Calculations on Ga on Si's site in HfSiO4 (I41/amd) with DD-RSH-CAM (remark: this charge state isn't settled) yield a displacement of the Ga atom from the lattice site (charge +1) of 0.33 Å.